DFT results

We ran SCAN on a neutral Se vacancy (next to 1 Cd and 3 Hg) in Cd2HgZnSe4 (space group P3m1) (32-atom cell) and found that its calculated widest gap near the Fermi level is 1.111 eV and its calculated gap between filled and empty levels is 1.111 eV.
We ran PBEsol on a F atom occupying an O lattice site (F_O) (next to 2 Ti) in Ba2TiTaO6 (space group Cmmm) (1-in-18 replacement) and found that its density of states within about 0.4 eV of the Fermi level is 0.250 states/eV per atom.
When Sc4Zr2TiO12 (space group R-3) is calculated with LDA, the hole mass (harmonic mean over directions) is 1.161 m_e.
We ran PBE on a Zr atom occupying a Nb lattice site (Zr_Nb) in half-Heusler NbFeSb (12.5% Zr doping) (remark: doubtful) and found that its net spin moment of the cell is 0.407 μB and its largest spin moment on one atom is 0.082 μB.
We ran PET-MAD-S 1.6 (machine-learned potential) on Nb2BP (space group P6_3/mmc) and found that its shear modulus (Hill average) is 132.3 GPa, its Young's modulus (Hill average) is 322.8 GPa, its elastic constant C11 is 321.2 GPa, its elastic constant C12 is 96.12 GPa, its elastic constant C13 is 134.4 GPa and its elastic constant C33 is 364.2 GPa.
We ran MACE-MPA-0 (machine-learned potential) on a Br atom occupying a S lattice site (Br_S) (next to 1 Ge and 2 Sn) in SnGeS3Se (space group C2/m) (1-in-12 replacement) and found that its substitution energy is -0.6 eV.
We ran PBEsol on the PbCdS2(10-10) surface (space group R-3m) (5.8 Å thin film) and found that its mean distance to the nearest neighbour is 2.561 Å, its distance between the film's outermost nuclei is 4.820 Å and its shortest distance between two atoms is 2.433 Å.
We ran PBE on Al substituting for Zn in MgZnSn2O6 (space group R3) (1 in 4) and found that its calculated widest gap near the Fermi level is 1.681 eV and its calculated gap between filled and empty levels is 0.000 eV.
When Hf3Nb2C5 (space group R-3m) is calculated with PBEsol, the formation energy is -0.9 eV per atom.
We ran HSE03 on the GeSiO4(001) surface (space group P2/c) (4.7 Å thin film) and found that its electron affinity is 3.9 eV.
When ZnSnAsP (space group Cc) is calculated with MACE-MPA-0+D3(BJ) (machine-learned potential), the transverse speed of sound in a polycrystal is 2.426 km/s and the elastic Debye temperature is 281.2 K.
When the CoNiCu(11-20) surface (space group P3m1) (6.3 Å thin film) is calculated with EAM (force field), the surface energy is 2.0 J/m².
When the NiAgIn3(11-20) surface (space group P3m1) (7.0 Å thin film) is calculated with PBE, the surface energy is 0.6 J/m².
When MgCdZn2S4 (space group P3m1) is calculated with PBE, the lattice constant a is 3.972 Å and the lattice constant c is 13.07 Å.
We ran GW (G₀W₀@PBE) on Al2PAs (space group Pm) and found that its calculated band gap is 2.0 eV.
We ran PBEsol on Pt7PdGeSi7 (space group Pm) and found that its density of states within about 0.4 eV of the Fermi level is 0.255 states/eV per atom.